| compound | space group | functional | optical permittivity ε$_{opt}$ | n | optical anisotropy Δn | reflectivity below the band gap | electronic contribution to the polarizability [Å³ per formula unit] |
|---|---|---|---|---|---|---|---|
| PtSnF6 | C2/m | HSE06 hybrid DFT | 2.50 | 1.58 | 0.099 | 0.051 | 9.00 |